bare Pt(111) surface, one impact of a neutral 14.3 eV Xe atom, polar angle of incidence 45°, impact parameters of 0.44 Å and 1.89 Å with respect to two first-layer Pt atoms, surface temperature 0 K by RPBE molecular dynamics (remark: not checked against measurements; one trajectory, not a mean) → maximum penetration depth of Xe below the topmost surface atom (negative if above it) -1.62 Å, greatest recoil energy of any of the slab's atoms 5.55 eV